Computed values

When Ba2RuCdO6 (barium ruthenium cadmium oxide) (Fm-3m) is calculated with MACE-MPA-0 (machine-learned potential), the longitudinal sound velocity vl (polycrystalline) is 5.124 km s⁻¹, the aggregate shear-wave velocity VS is 2.649 km s⁻¹ and the θD^el is 358.0 K.

We ran HSEsol+SOC on intermetallic MgZrCoRh (P-42m) and found that its calculated band gap is 0.00 eV.

We ran r2SCAN+D3(BJ) on InGeS3 (C2/m) (at 1.5 GPa) and found that its average volume per atom is 21.7 Å³ per atom.

We ran optB86b-vdW on intermetallic Sc2RuPd (Fm-3m) and found that its average volume per atom is 16.8 Å³ per atom.

We ran r²SCAN on HfTiGe (hafnium titanium germanide) (P-62m) (-1% axial strain in the [11-20] direction) and found that its average DOS within approximately ±0.2 eV of the Fermi level is 0.496 states/eV per atom, its strain energy Es is 1.271 meV atom⁻¹ and its uniaxial stress (tension positive) is -2.174 GPa.

We ran GGA-PBEsol on LiCd2InSe4 (lithium cadmium indium selenide) (I-42m) and found that its formation energy from the elements is -0.70 eV atom⁻¹.

When Cu3SbS4 (P-43m) (P-43m ordered phase) is calculated with r²SCAN, the average DOS within approximately ±0.4 eV of the Fermi level is 0.295 states/eV per atom.

We ran HSE12s on Nb3B4 (niobium boride) (Immm) (ε_biax = -1% in the (100) plane) and found that its average DOS within approximately ±0.2 eV of the Fermi level is 0.246 states/eV per atom, its strain energy Es is 4.387 meV atom⁻¹ and its mean in-plane stress (negative in compression) is -6.902 GPa.

When intermetallic LiNbIrTl (F-43m) is calculated with PET-OMAD-S (machine-learned potential), the average volume per atom is 16.0 Å³ per atom.

We ran GW (G₀W₀@PBEsol) on LiScPb2O6 (R3) and found that its calculated Eg (direct) is 1.999 eV.

We ran HSE06+D3(BJ) on HfS2 (hafnium sulfide) (P63/mmc) and found that its calculated band gap is 0.89 eV. When HfS2 (phase not stated) is measured, the band gap is 1.96 eV (single crystal, 298 K, indirect, E perpendicular to c, optical transmission).

We ran HSE06 on UNCl (P4/nmm) (+3% uniaxial strain along [001], other dimensions held) and found that its maximum atom-resolved spin moment is 1.579 μ_B.